When AlRuTi (I4mm) (+4.5% [110]/[001] shear strain) is calculated with r2SCAN, the average DOS within approximately ±0.2 eV of the Fermi level is 0.373 states/eV per atom, the average Fermi velocity is 2.690 10⁵ m/s, the electron spin polarization in an energy window around EF is 33.78 %, the maximum atom-resolved spin moment is 0.614 Bohr magnetons, the strain energy is 9.852 meV atom⁻¹ and the shear stress σs is 4.758 GPa. We ran PBEsol on GaPPt₅ (P4/mmm) (uniaxially strained by -3% along [110]) and found that its computed E_gap is 0.00 eV. We ran PBEsol on AlCdSSb (R3m) and found that its second-order elastic constant C33 is 100.9 GPa, its second-order elastic constant C44 is 19.65 GPa, its isotropic Poisson ratio (VRH) is 0.311, its polycrystalline longitudinal sound velocity is 4.351 km s⁻¹, its speed of sound (shear waves, polycrystal) is 2.278 km s⁻¹ and its θD^el is 253.4 K. When Si (C2/m) (+4.5% biaxial strain parallel to (001), zero out-of-plane strain) is calculated with B3LYP, the computed E_gap is 1.32 eV. When unstrained Si (crystalline, Fd-3m) is measured, the band gap is 1.1 eV. When Ba2GaSbO6 (Fm-3m) is calculated with PBEsol, the bulk modulus B0 is 153 GPa. We ran r2SCAN on AlB₄N₅ (I-4m2) (uniaxially strained by +2% along [110]) (remark: without LO-TO splitting) and found that its highest-frequency Γ mode without LO–TO splitting is 1199 cm-1. When InGa6As7 (R3m) (on the lattice of InGa6P7) is calculated with optPBE-vdW, the computed smallest valence-to-conduction band gap at the same k-point is 0.653 eV. We ran SevenNet-l3i5 (machine-learned potential) on Ga2Al3P3N2 (R3m) and found that its V/N is 16.6 Å3/atom. We ran r2SCAN on Ge₄HfMo (C2/m) (remark: without LO-TO splitting) and found that its highest-frequency Γ mode without LO–TO splitting is 224 cm-1. When Mg₃O₈V₂ (Cmce) ((100) biaxial strain, ε = +1%) is calculated with PBEsol, the V/N is 11.2 Å3/atom. When CrFe₄Pd (F-43m) is calculated with r²SCAN+rVV10, the magnetic moment per atom is 2.53 μB/atom. We ran PET-MAD-S 1.6 (machine-learned potential) on Te₄W₃ (P6₃/m) and found that its second-order elastic constant C44 is 40.32 GPa, its isotropic Poisson ratio (VRH) is 0.231, its polycrystalline longitudinal sound velocity is 3.337 km s⁻¹, its speed of sound (shear waves, polycrystal) is 1.973 km s⁻¹ and its θD^el is 224.2 K. When Au₄LaPd (F-43m) is calculated with HSE06, the average DOS within approximately ±0.2 eV of the Fermi level is 0.490 states/eV per atom, the arithmetic mean of the Voigt and Reuss shear moduli is 38.19 GPa, the Hill-averaged Young's modulus is 103.6 GPa, the second-order elastic constant C11 is 169.8 GPa, the second-order elastic constant C12 is 95.19 GPa and the second-order elastic constant C44 is 38.77 GPa. We ran PET-MAD-S 1.6 (machine-learned potential) on AsCu₃SSe₃ (R3m) and found that its lowest q = 0 optical phonon frequency ν_opt (minus sign if imaginary) is 69.19 cm-1. When CCoCuY₂ (P4/mmm) (constrained to the Y₂CoPdC lattice) is calculated with r2SCAN, the average DOS within approximately ±0.2 eV of the Fermi level is 0.374 states/eV per atom, the maximum atom-resolved spin moment is 0.000 Bohr magnetons, the ħω_p (directional average) is 3.996 eV, the basal-plane Drude plasma energy ħω_p is 3.526 eV, the free-carrier plasma energy in the c direction is 4.800 eV and the ρ × λ (directional average) is 16.15 10⁻¹⁶ Ω m². When PdTa₄ (I4/mmm) is calculated with EAM (force field), the bulk modulus B0 is 188 GPa. When ordered AlP₀.₄As₀.₆ (I-4m2) ((110) biaxial strain, ε = +1%) is calculated with r2SCAN, the strain energy is 1.704 meV atom⁻¹ and the average in-plane stress (tensile positive) is 1.232 GPa. When MoO₈V₂ (Cmm2) (uniaxially strained by -0.75% along [010]) is calculated with HSE06, the computed E_gap is 2.26 eV. We ran r2SCAN on Rb₂ScSe₄Y (P2/m) (uniaxially strained by +1.2% along [001]) and found that its longest Sc–neighbour distance in the first coordination sphere is 2.782 angstrom and its average transverse strain is -0.272 %. When Ge₂O₇Ti₂ (C2/m) (constrained to the Ti₂Si₂O₇ lattice) is calculated with r2SCAN (remark: doubtful: it relaxed to a cell whose proportions differ from the given one's by over 8%), the maximum atom-resolved spin moment is 0.772 Bohr magnetons. When Ba3SSe2 (Immm) is calculated with PBEsol, the εs is 14.4. We ran TASK on CGe₅Si₂ (P3m1) (uniaxially strained by +1.5% along [11-20]) and found that its average DOS within approximately ±0.2 eV of the Fermi level is 0.054 states/eV per atom. We ran HSE06+D3(BJ) on HfSnTe3S (P-1) and found that its computed E_gap is 0.00 eV. We ran PBEsol+D3(BJ)+U on chalcopyrite AlCuS₂ (uniaxially strained by +1% along [001]) and found that its strain energy is 0.298 meV atom⁻¹ and its uniaxial normal stress (compression negative) is 0.573 GPa.